Calculated properties

Sn4Se3Te, 2D form, +2.25% biaxial strain in its plane by HSE12s => electron effective mass 0.18 m₀